Y2GaRuO6 (P21/c, #14), double counting: following, bands: r2scan, kelvin: 600, wavelength: 633 by r2SCAN+DMFT at 600 K with a U on the anions → DMFT-calculated reflectivity R at λ = 633 nm 11 %, DMFT absorption coefficient at 633 nm 0.5 per μm, optical absorption edge of the insulator at α = 5 μm⁻¹ from dynamical mean-field theory 3.9 eV, DMFT solar absorptance of an insulating film 200 nm thick 6 %